Computed values

Calculations on LiGaO2 (#33) (gap: G0W0, wavelength: 589, thickness: 500) with an independent-particle absorption spectrum (r2SCAN, shifted to G0W0's gap) yield a calculated absorption onset relative to the band gap of 0.03 eV, a 589 nm refractive index of 1.69 and an optical birefringence at 589 nm of 0.011. Experiment gives it a refractive index of 1.7768 (single crystal, at 500 nm, middle principal value).

With an independent-particle absorption spectrum (r2SCAN+rVV10, shifted to HSE06's gap), we obtain for SnTe (#62) (gap: HSE06, wavelength: 589, thickness: 500) a calculated absorption onset relative to the band gap of 0.69 eV, a 589 nm refractive index of 5.71 and an optical birefringence at 589 nm of 0.690. When SnTe (rock salt, Fm-3m) is measured, the refractive index is 6.5 (300 K).

Calculations on SrY2O4 (Pnma) (gap: HSE06, wavelength: 589, thickness: 500) with an independent-particle absorption spectrum (r2SCAN, shifted to HSE06's gap) yield a calculated absorption onset relative to the band gap of 0.65 eV, a 589 nm refractive index of 1.93 and an optical birefringence at 589 nm of 0.037.

With an independent-particle absorption spectrum (r2SCAN, shifted to HSE06's gap), we obtain for YSc3O6 (#206) a calculated absorption onset relative to the band gap of 0.69 eV.

Calculations on CuFeO3 (R-3) (gap: HSE06, wavelength: 589, thickness: 200) with an independent-particle absorption spectrum (r2SCAN+U, shifted to HSE06's gap) yield a calculated absorption onset relative to the band gap of 0.09 eV, a 589 nm refractive index of 4.08 and an optical birefringence at 589 nm of 0.307.

Calculations on LuBiO3 (#161) with an independent-particle absorption spectrum (r2SCAN, shifted to HSE06's gap) yield a calculated absorption onset relative to the band gap of 0.22 eV, an optical birefringence at 589 nm of 0.018 and a 589 nm refractive index of 2.21.

With an independent-particle absorption spectrum (r2SCAN+U, shifted to HSE06's gap), we obtain for LiMnTiO4 (#74) (gap: HSE06, wavelength: 589, thickness: 50) a calculated absorption onset relative to the band gap of 0.11 eV, a 589 nm refractive index of 2.22 and an optical birefringence at 589 nm of 0.255.

Calculations on Y2Hf2O5S2 (#139) with an independent-particle absorption spectrum (r2SCAN, shifted to HSE06's gap) yield a calculated absorption onset relative to the band gap of 0.23 eV, an optical birefringence at 589 nm of 0.006 and a 589 nm refractive index of 2.24.

With an independent-particle absorption spectrum (r2SCAN, shifted to HSE06's gap), we obtain for zincblende CdSe (#216) a calculated absorption onset relative to the band gap of 0.02 eV.

With an independent-particle absorption spectrum (r2SCAN, shifted to HSE06's gap), we obtain for wolframite-type ScNbO4 (#13) a calculated absorption onset relative to the band gap of 0.10 eV, an optical birefringence at 589 nm of 0.117 and a 589 nm refractive index of 2.21.

With an independent-particle absorption spectrum (r2SCAN, shifted to HSE06's gap), we obtain for Ag2CdSiTe4 (I-42m) a calculated absorption onset relative to the band gap of 0.09 eV, an optical birefringence at 589 nm of 0.088 and a 589 nm refractive index of 3.46.

Calculations on CdBeS2 (#33) (gap: HSE06, wavelength: 589, thickness: 500) with an independent-particle absorption spectrum (r2SCAN, shifted to HSE06's gap) yield a calculated absorption onset relative to the band gap of 0.07 eV, a 589 nm refractive index of 2.38 and an optical birefringence at 589 nm of 0.059.

With an independent-particle absorption spectrum (r2SCAN, shifted to HSE06's gap), we obtain for K2HgSnTe4 (#121) (gap: HSE06, wavelength: 589, thickness: 500) a calculated absorption onset relative to the band gap of 0.55 eV, a 589 nm refractive index of 3.56 and an optical birefringence at 589 nm of 0.583.

With an independent-particle absorption spectrum (r2SCAN, shifted to G0W0's gap), we obtain for GeSi3 (#115) a calculated absorption onset relative to the band gap of 1.87 eV, an optical birefringence at 589 nm of 0.007 and a 589 nm refractive index of 3.76.

With an independent-particle absorption spectrum (r2SCAN, shifted to HSE06's gap), we obtain for chalcopyrite ZnSnP2 (#122) a calculated absorption onset relative to the band gap of 0.04 eV, an optical birefringence at 589 nm of 0.029 and a 589 nm refractive index of 3.65.

With an independent-particle absorption spectrum (r2SCAN, shifted to HSE06's gap), we obtain for Mn4Ta2O9 (#165) a calculated absorption onset relative to the band gap of 0.06 eV, an optical birefringence at 589 nm of 0.096 and a 589 nm refractive index of 2.17.